crystal	symmetry	theory	remark	energy of formation [eV/atom]
SrPbTi2O6	Pmm2	MACE-MPA-0 (machine-learned potential)	-	-2.88
GaB2P3	Imm2, no. 44	rVV10	-	-0.27
Hf3ZrBi2P2	P3m1, no. 156	PBEsol	-	-0.93
Bi4Se3O4	Amm2, no. 38	r²SCAN+D3(BJ)	doubtful: it includes the strain energy of another functional's geometry	-0.94
Ca2Pd3Cu	R-3m, no. 166	PBEsol	-	-0.61
TiTa2Ru	Immm, no. 71	HSE06	-	-0.44
PbSe2O6	P21/c	WC	-	-0.57
Ca3In2Ga	Cmmm, no. 65	BEEF-vdW	-	-0.45
WVSi2C4	P3m1, no. 156	vdW-DF-cx	doubtful: it includes the strain energy of another functional's geometry	0.11
Mn3Ru	Pm-3m, no. 221	PET-OMat-S (machine-learned potential)	-	-0.01
CuGaSiO4	Imma, no. 74	r2SCAN	-	-1.86
BaCu3In	I4mm, no. 107	LDA	-	0.03
NbMoGe4	C2/m, no. 12	HSE06	-	-0.24
Y3ScO	Pm-3m, no. 221	MS2	-	-1.18
ZrTi2NbN4	P4/mmm, no. 123	SevenNet-0 (machine-learned potential)	-	-1.53
BaCdO2	Pnma, no. 62	LDA	doubtful: it includes the strain energy of another functional's geometry	-2.07
SrNiZnGe2	I4mm, no. 107	HSE06	-	-0.37
KScS2	P-3m1, no. 164	BEEF-vdW	-	-1.82
Mn3SnGe2	P6/mmm, no. 191	HSE06	doubtful: it includes the strain energy of another functional's geometry	0.22
Y2PdGa	Amm2, no. 38	MACE-MPA-0 (machine-learned potential)	-	-0.77
Au3AgZn2	P4/mmm	r2SCAN	-	-0.18
PbCdSnTe3	P3m1	PBEsol	-	-0.30
Cd3HgZn2Se6	Cm	r2SCAN	-	-0.69
BaSr5Mg2Ag4	I4/mmm, no. 139	PBEsol	-	-0.16
HfRu2Si2	I4/mmm, no. 139	optB88-vdW	-	-0.64
MgPbSn4Se6	P2/m, no. 10	vdW-DF2	-	-0.62
CsNaS	R-3m, no. 166	SCAN	doubtful: it includes the strain energy of another functional's geometry	-1.17
Cu2HgPbSe4	I-42m, no. 121	optPBE-vdW	-	-0.19
Mn2Al2Ge	P-3m1, no. 164	HSE06	doubtful	0.05
Hf3ZrSe5Te3	P3m1, no. 156	r²SCAN+rVV10	-	-1.33
Cu2VTe4	P-42m, no. 111	r2SCAN	doubtful: it includes the strain energy of another functional's geometry	-0.20
ZrRu4Zn2Ge	P4/mmm, no. 123	r2SCAN	-	-0.29